{"compound": "OH-terminated m-ZrO2(-111) (4.5 bridging OH nm⁻²)", "system": "N atom (bonded to 3 F, and to Zr of the surface) of intact adsorbed NF3, coverage 0.75 per nm²", "method": "r²SCAN+rVV10", "remark": "at best metastable, as a reacted form is lower", "length of the shortest nitrogen–fluorine bond [Å]": 1.37, "d_max(N–F) [Å]": 1.38, "N–Zr bond length to the surface [Å]": 2.69, "vertical offset Δz from the highest non-H atom of the pre-adsorption surface [Å]": 1.1}